First-principles data

InGa4NAs4 (R3m), (11-20) surface, 5.9 Å film by HISS → theoretical energy band gap 1.50 eV
calcium rhodium antimonide CaRhSb$_{2}$ (P4/nmm), (100) surface plane, 4.3 Å thin film by PBEsol → theoretical energy band gap 0.00 eV
indium mercury selenide In$_{4}$HgSe$_{3}$ (Pmn2$_{1}$) by PBEsol → theoretical energy band gap 0.00 eV
CaZrV2O8 (I-4m2) by DD-RSH-CAM → theoretical energy band gap 5.22 eV